{"compound": "a-SiO₂ (4.1 OH/nm²)", "system": "reaction [C4H7O2]* + HfCp(NMe2)3 → NMe2* + [C4H7O2]Hf(C5H5)(NMe2)2 (HfCp(NMe2)3 = (cyclopentadienyl)tris(dimethylamido)hafnium) at a full inhibitor layer of butanoic acid (bound by nPrCOOH + OH* → C4H7O2* + H2O; 3.4 per nm²), less one molecule per cell,, in-plane cell area 1.45 nm², pressure of the gas 10 Pa", "method": "transition-state theory on ωB97M-V//r2SCAN+rVV10", "remark": "not checked against measurements; a higher saddle may lie on the way; an unconfirmed saddle; one patch of a glass that a learned potential made; the by-product is still bonded; the separated products may be too high; the slab has a lower form; with estimated vibrations", "log10 of the site-normalized net reaction rate in s⁻¹ at 150 °C, with competing channels neglected": -10.5, "log10 of the site-normalized net reaction rate in s⁻¹ at 250 °C, with competing channels neglected": -9.4, "log10 of the site-normalized net reaction rate in s⁻¹ at 350 °C, with competing channels neglected": -8.7}
{"compound": "amorphous Si3N4 with 4.3 NH2 and 4.3 NH per nm²", "system": "reaction N-H* + Hf(NO3)4 → N-Hf(NO3)3* + HNO3 at a full inhibitor layer of acetic acid (bound by AcOH + NH2* → C2H3O2* + NH3; 4.3 per nm²), less one molecule per cell,, 1.16 nm² cell, gas at 10 Pa", "method": "transition-state theory on rev-vdW-DF2//r2SCAN+rVV10", "remark": "not checked against measurements; its edge-sharing tetrahedra may be unusually reactive; one patch of a glass that a learned potential made; the slab has a lower form; with estimated vibrations", "log10 of the site-normalized net reaction rate in s⁻¹ at 150 °C, with competing channels neglected": -5.8, "log10 of the site-normalized net reaction rate in s⁻¹ at 250 °C, with competing channels neglected": -5.4, "log10 of the site-normalized net reaction rate in s⁻¹ at 350 °C, with competing channels neglected": -5.0}